First-principles data

K2CdZrO4 (I-4) (with the lattice vectors of K2CdTiO4) was studied in r2SCAN+D3(BJ)-ATM, where its lowest optical phonon at the zone centre (negative if imaginary) equals 104.5 cm⁻¹, its mean electronic relative permittivity equals 3.195, its long-wavelength refractive index (mean over directions) equals 1.787 and its birefringence (extraordinary less ordinary index) equals -0.056. Within DFT-PBEsol, hexagonal CsMgCl3 (P63/mmc) is found to have a lowest optical phonon at the zone centre (negative if imaginary) of 33.42 cm⁻¹. FePt3B2 (Fmm2) (with the lattice vectors of FeNi3B2) was studied in DFT-PBEsol, where its lowest optical phonon at the zone centre (negative if imaginary) equals -107.6 cm⁻¹. MgY3C (Pm-3m) (+1% uniaxial strain along [110]) was studied in DFT-PBEsol, where its lowest optical phonon at the zone centre (negative if imaginary) equals 101.0 cm⁻¹. In5GaS8 (I-4) (+2% uniaxial strain along [110], other dimensions held) was studied in DFT-r2SCAN, where its lowest optical phonon at the zone centre (negative if imaginary) equals 29.57 cm⁻¹. Within HSEsol, NiAlGe (F-43m) (uniaxially strained by +0.8% along [110]) is found to have a lowest optical phonon at the zone centre (negative if imaginary) of 214.7 cm⁻¹. Within DFT-HSE06, Li2TlPO4 (I-42m) is found to have a lowest optical phonon at the zone centre (negative if imaginary) of 45.94 cm⁻¹. GaNbO4 (I-4) (uniaxially strained by +1% along [110]) was studied in DFT-PBEsol, where its lowest optical phonon at the zone centre (negative if imaginary) equals 28.44 cm⁻¹, its mean electronic relative permittivity equals 2.461 and its long-wavelength refractive index (mean over directions) equals 1.569. RbCdSbBr3Cl3 (P1) (+0.8% uniaxial strain along [100]) was studied in DFT-PBEsol, where its lowest optical phonon at the zone centre (negative if imaginary) equals 24.28 cm⁻¹, its mean electronic relative permittivity equals 3.477 and its long-wavelength refractive index (mean over directions) equals 1.865. Within DFT-r2SCAN, Li3BiTe4 (Cmmm) is found to have a lowest optical phonon at the zone centre (negative if imaginary) of 42.55 cm⁻¹. Within DFT-PBEsol, Sc3LiIn3Si2 (P-62m) is found to have a lowest optical phonon at the zone centre (negative if imaginary) of 96.18 cm⁻¹, a resistivity from phonons at 300 K (in the basal plane) of 39.24 μΩ cm, a resistivity from phonons at 300 K (along c) of 34.94 μΩ cm, an electron-phonon coupling constant λ of 0.372 and an electrons' mean free path at 300 K of 5.359 nm. Within PET-MAD-S 1.6 (machine-learned potential), HfPt2Au (I4/mmm) ((001) plane strained biaxially by -0.5%) is found to have a lowest optical phonon at the zone centre (negative if imaginary) of 107.3 cm⁻¹. enargite Cu3AsS4 ((100) plane strained biaxially by +0.5%) was studied in DFT-PBEsol, where its lowest optical phonon at the zone centre (negative if imaginary) equals 61.49 cm⁻¹. Within DFT-r2SCAN, CaMo2O5 (P21/m) ((100) plane strained biaxially by -1.5%) is found to have a lowest optical phonon at the zone centre (negative if imaginary) of -203.7 cm⁻¹. Au2In2BiSb (P-4m2) ((001) plane strained biaxially by +3%) was studied in DFT-HSE06, where its lowest optical phonon at the zone centre (negative if imaginary) equals 39.88 cm⁻¹. Within DFT-r2SCAN, Na2LiRhCl6 (R3) (-0.8% uniaxial strain along [0001]) is found to have a lowest optical phonon at the zone centre (negative if imaginary) of 67.15 cm⁻¹, a mean electronic relative permittivity of 2.959, a long-wavelength refractive index (mean over directions) of 1.720 and a birefringence (extraordinary less ordinary index) of -0.114.